formula; symmetry; method; result
CsUO2(NO3)3; R-3c; r2SCAN meta-GGA; "electron density-of-states effective mass 49 m₀; 300 K effective density of conduction-band states N_C 8.6e+21 cm⁻³; E_CB2 − E_CB1 0.00 eV; hole effective mass m_p* 48 m₀; DOS effective mass m*_DOS (holes) 35 m₀; valence band effective density of states N_v at room temperature 5.2e+21 cm⁻³"
Rb4Tc6S13; C2/c; r2SCAN meta-GGA; "slope of E_g versus pressure 8.7 meV/GPa; calculated dE_g/d ln V -0.25 eV; calculated derivative of the smallest direct gap with respect to ln V -0.31 eV; bulk modulus under hydrostatic loading 28.2 GPa"
CaCu2ZnAl; Imm2; r2SCAN meta-GGA; "hyperbolic bandwidth 0.00 eV; absorptive part ε_2 of the interband dielectric function averaged from 800 to 2500 nm 34"
orthorhombic La₄SbNSe₂; Cmcm, no. 63; r2SCAN+rVV10; "L* 59; a* 0.00; b* value -4; C* (CIELAB color) 4"
AgCoScF6; P-31c; r2SCAN+U; "ab-plane effective electron mass 0.85 m₀; electron effective mass along the c axis 0.86 m₀"
tetragonal Sc₂ZrInB (scandium zirconium indium boride); P4/mmm, no. 123; r2SCAN meta-GGA; bulk elastic modulus 95 GPa
trigonal Y₃HfAl₈ intermetallic; P3m1, no. 156; r2SCAN meta-GGA; density of states at the Fermi energy 0.43 per eV per atom
Gd3Co3Ga; Cmcm; r2SCAN meta-GGA; "11 component of the elastic stiffness tensor in Voigt notation 129 GPa; 12 component of the elastic stiffness tensor in Voigt notation 59.9 GPa; 13 component of the elastic stiffness tensor in Voigt notation 59.1 GPa; 22 component of the elastic stiffness tensor in Voigt notation 82.3 GPa; 23 component of the elastic stiffness tensor in Voigt notation 67.3 GPa; 33 component of the elastic stiffness tensor in Voigt notation 103 GPa"
monoclinic Cs₄HBrCl₂; P2/m, no. 10; r2SCAN+rVV10 shifted to the HSE06 gap; "lowest photon energy with direct absorption coefficient α_dir ≥ 1 μm⁻¹ 4.54 eV; calculated absorption onset relative to the band gap 0.24 eV; lowest photon energy with direct absorption coefficient α_dir ≥ 10 μm⁻¹ 4.75 eV; direct-transition absorption coefficient α(589 nm) 0.00 per μm; maximum theoretical PV efficiency for a 0.5-micrometer-thick absorber (direct absorption only) 0.0 %"
tetragonal Y₂Sc₂Ga₂O (yttrium scandium gallium oxide); I4/mmm, no. 139; r2SCAN meta-GGA; "Ga 4p orbital occupancy per atom 2.8; centre of gravity of the occupied Ga 4p states with respect to the Fermi energy -1.67 eV; O 2p orbital occupancy per atom 4.9; centre of gravity of the occupied O 2p states with respect to the Fermi energy -6.69 eV"
tetragonal La₃In₄Si (lanthanum indium silicide); I4/mcm, no. 140; r2SCAN meta-GGA; "real part ε_1 of the complex permittivity for 633 nm light -0.05; optical dielectric constant (imaginary part, 633 nm) 16"
C8H16N2S4; P21/c; r2SCAN+rVV10; "shortest C–H distance 1.09 angstrom; shortest C–N distance 1.34 angstrom; shortest C–S distance 1.67 angstrom"
tetragonal HfPd₂Si₂ (hafnium palladium silicide); I4/mmm, no. 139; r2SCAN meta-GGA; "real part ε_1 of the complex permittivity for 633 nm light 2.5; optical dielectric constant (imaginary part, 633 nm) 16"
Ca3Ga3SbSi2O14; P321; r2SCAN meta-GGA; E_form -2.69 eV atom⁻¹
monoclinic Ca₂Rh₃Ir₃B₄ (calcium rhodium iridium boride); P2/m, no. 10; r2SCAN meta-GGA; "Ca-3d N(E_F) per eV per Ca atom 0.11; Rh-4d N(E_F) per eV per Rh atom 0.20; Ir-5d N(E_F) per eV per Ir atom 0.16; B-2p N(E_F) per eV per B atom 0.10"
Na3Eu(CO3)3; Ama2; r2SCAN meta-GGA; "44 component of the elastic stiffness tensor in Voigt notation 33.7 GPa; 55 component of the elastic stiffness tensor in Voigt notation 27.2 GPa; 66 component of the elastic stiffness tensor in Voigt notation 26.7 GPa"